Simulation summary

α-cristobalite SiO$_2$(101) with a single-silanol density of 4.9 nm⁻², reaction O-Si(SiCl3)Cl2* + H2O + NH3 → O-Si(SiCl3)Cl(OH)* + NH3·HCl (co-reactant's ligand exchange; following O-H* + Si2Cl6 → O-Si(SiCl3)Cl2* + HCl; the grafted Si is bonded to one O of the surface; SiCl3 = trichlorosilyl), 1.63 nm² cell
functional: transition-state theory on rev-vdW-DF2//r²SCAN+rVV10
remark: r2SCAN+rVV10 missed its lab check on barriers; the products lie above the transition state
common logarithm of the rate coefficient in s⁻¹ for reaction from the adsorbed state at T = 100 °C: 9.8
common logarithm of the rate coefficient in s⁻¹ for reaction from the adsorbed state at T = 200 °C: 10.3
common logarithm of the rate coefficient in s⁻¹ for reaction from the adsorbed state at T = 300 °C: 10.7
common logarithm of the rate coefficient in s⁻¹ for reaction from the adsorbed state at T = 400 °C: 10.9